Task: estimate the GGA-PBEsol result for Pb$_{3}$S$_{2}$Se$_{3}$Sn$_{2}$ (space group No. 160) (biaxially strained by -1% in the (11$\bar{2}$0) plane).
Answer: total energy per atom referenced to zero strain 1.792 meV atom⁻¹ and mean biaxial stress (tension positive) -1.098 GPa

Q: What does GGA-PBEsol give for stannite Ag$_{2}$CdGeSe$_{4}$?
A: The softest optical mode frequency at q = 0 (negative if unstable) is 26.11 cm⁻¹.